PBEsol predicts that tetragonal TaPt₈ in No. 139 has an atomic volume of 15.2 A^3/atom.